Task: estimate the HSE06 on r2SCAN+rVV10 geometries result for polar orthorhombic (Pca21) ZrO2 with Sr on 6.25% of the cation sites and compensating vacancies on 3.12% of the O sites ((001) film at 0% biaxial strain, one quasi-random Zr30Sr2O62 cell) (remark: not checked against measurements).
Answer: computed E_g (counting any defect levels) 5.04 eV

Task: estimate the rev-vdW-DF2//r2SCAN+rVV10 result for the removal of one surface atom as SiF4(g) on β-Si3N4(0001) with 6.0 OH and 6.0 NH per nm², after replacing 6.0 OH per nm² by F (1.50 nm² cell) (remark: not checked against measurements; an upper bound; the starting surface has a lower form).
Answer: lowest-energy removal cost among the sites examined, any ligands taken off the surface 8.10 eV

Q: What does ωB97M-V/SMD//B3LYP-D4 give for Si–H oxidation in Si(GeH3)2(OH)–H (SiGe cluster model) by H2O2(aq) (3 further explicit waters, etchant at 1 mol/L, multistep oxidation) (remark: this method missed its lab check)?
A: The ΔG of the reactant complex vs. separated reactants (25 °C) is 21.8 kJ mol⁻¹, the Gibbs free energy of the intermediate (adduct) relative to the separated reactants at 25 °C is 85.7 kJ mol⁻¹, the free energy of the second transition state (H–O bond forming, Si–H and O–O bonds breaking, hydrogen transfer) with respect to the isolated reactants at 25 °C is 118.0 kJ mol⁻¹ and the relative Gibbs energy of the post-reaction complex (25 °C, separated reactants as zero) is -420.6 kJ mol⁻¹.

Q: What does r²SCAN give for an O atom (bonded to 2 Ga and 1 Zn; 2.59 Å from the defect) at interstitial H (charge -1; as H on metal; nearest metals Zn at 1.7 Å, Zn at 1.8 Å, Ga at 2.5 Å, Zn at 3.1 Å and Ga at 3.3 Å) in amorphous Ga-Zn oxide (Ga:Zn = 1:1) (remark: not checked against measurements; a learned potential made the glass; usually not the lowest form at this charge; without the cell's charged background, about 0.2 eV higher per unit of positive charge; with the core hole its sign may differ)?
A: The ΔE_B(O 1s, initial state) with respect to the pristine-film O average is -0.17 eV and the O 1s binding energy shift without final-state effects, relative to the same atom in the absence of the defect is -0.39 eV.

Q: What does HSE06-D3(BJ)//r2SCAN+rVV10 with a ωB97M-V cluster correction give for the reaction Cl(g) + H* → HCl(g) (abstraction by a radical) at a surface Si atom on Si(001)-2x1:H (2.36 nm² cell) (remark: not checked against measurements; an electron probably moves on adsorption; other bonds change too; the surface has already gained unpaired spins)?
A: The E_ads before reaction (negative = bound) is -1.75 eV.

Task: estimate the r²SCAN result for a Ga atom (neighbours O at 1.83, 1.93, 1.93 and 2.34 Å; H at 1.53 Å; nearest metal Ga at 3.00 Å; 1.53 Å from the defect) at an O vacancy holding one H (charge -1; as H on metal; the missing O was bonded to 1 In and 3 Ga; nearest metals In at 2.0 Å, Ga at 2.1 Å, Ga at 2.2 Å, Ga at 2.4 Å and Ga at 3.2 Å) in amorphous In-Ga oxide (In:Ga = 1:2) (remark: such values missed their lab check; a learned potential made the glass; metals trap two of the electrons, and in HSE06 such forms are almost never as stable as charge +1).
Answer: ⁷¹Ga QCC (C_Q) -35.8 MHz and EFG asymmetry parameter η 0.25

Task: estimate the r2SCAN+rVV10 result for the reaction H2O(g) → OH* + H* (dissociative adsorption) at two bonded surface atoms (bare Ge and bare Ge) on Ge(110) surface with all other surface sites capped by H (1.36 nm² cell) (remark: not checked against measurements).
Answer: E_ads before reaction (negative = bound) -0.71 eV and reaction energy with the separated reactants as the zero of energy, to the product -1.45 eV

Q: What does HSE06 give for a Li-on-Ga substitution (LiGa) in β-Ga2O3 (on the 4i site with 4 O neighbours at a mean 1.85 Å) (remark: this charge state isn't settled)?
A: The shortest Li–O bond length, q = +3 is 1.81 Å, the Δr(Li) from the lattice site, q = +3 is 1.53 Å, the shortest Li–O bond length, q = +2 is 1.79 Å, the Δr(Li) from the lattice site, q = +2 is 1.26 Å, the shortest Li–O bond length, q = +1 is 1.83 Å and the Δr(Li) from the lattice site, q = +1 is 0.18 Å.

Q: What does ωB97M-V//r2SCAN+rVV10 give for the reaction O-H* + Mo(NtBu)2(NMe2)2 → O-Mo(NtBu)2(NMe2)* + HNMe2 (Mo(NtBu)2(NMe2)2 = bis(tert-butylimido)bis(dimethylamido)molybdenum) at a full inhibitor layer of acetylacetone (enol) (bound by Hacac + OH* → C5H7O2* + H2O; 3.6 per nm²), less one molecule per cell, on non-crystalline Al2O3 with 7.2 surface OH groups per square nanometer (1.11 nm² cell) (remark: not checked against measurements; a lower path may exist; crowded by its periodic images; one patch of a glass that a learned potential made; the slab has a lower form)?
A: The surface reaction barrier starting from the adsorbed state is 2.02 eV.

Q: What does r2SCAN+rVV10//rev-vdW-DF2 give for the surface reaction SiH3CH3_ads → SiH2CH3_ads + H_ads on NiSi(111), Ni/Si termination (remark: not checked against measurements)?
A: The reaction energy relative to isolated adsorbed species, without coadsorbate interactions is -1.39 eV.

Q: What does HSE06 give for an O atom (bonded to 3 Hf at 2.04 to 2.14 Å; 1.8 Å into the monoclinic HfO2 from the interface) in a stack of monoclinic HfO2(001)/amorphous SiO2 stack (remark: one small model of the interface)?
A: The IAO partial charge on O in the ground state is -0.76 e.

Q: What does ωB97X-D3(BJ) give for gaseous CoCp(CO)(N2) (name: carbonyl(cyclopentadienyl)(dinitrogen)cobalt) (remark: a ground state's spin is unsure)?
A: The net Hirshfeld charge on the Co atom is 0.01 e, the Hirshfeld charge on the Cp ligand is 0.01 e, the Hirshfeld charge on the CO ligand is -0.04 e and the Hirshfeld charge on the dinitrogen ligand is 0.02 e.